tetragonal AlGaLaSnZn (#99)
functional: PBEsol
calculated Eg: 0.0 eV

monoclinic ordered Zr2Te2.5S0.5 (#12)
functional: HSE06
calculated Eg: 0.0 eV

KBiHf2O6 (Amm2)
functional: r²SCAN+rVV10
calculated Eg: 4.0 eV

tetragonal F6Pb2Zn (#139)
functional: HSE06
calculated Eg: 5.4 eV

monoclinic CoCu5Pt (#8), +2% isotropic strain within the (001) plane
functional: PBEsol
calculated Eg: 0.0 eV

tetragonal Br4CuSr (#140)
functional: HSE06
calculated Eg: 1.5 eV

VPd3 (Pm-3m), +0.5% biaxial strain in the (001) plane
functional: AM05
calculated Eg: 0.0 eV

tetragonal O6PbSn2Zr (#99)
functional: HSE12
calculated Eg: 3.0 eV

tetragonal AlAuSe4Si (#82)
functional: DSH+SOC
calculated Eg: 2.6 eV

tetragonal Co4Mo2NbTa (#115), +1.5% isotropic strain within the (001) plane
functional: r²SCAN
calculated Eg: 0.0 eV

tetragonal As6Ca4Cu8GaGe (#121)
functional: HSE06
calculated Eg: 0.0 eV

orthorhombic ordered Mg0.5Zn0.5Te (#31), under uniaxial strain of +1% in the [100] direction
functional: DD-RSH-CAM
calculated Eg: 2.8 eV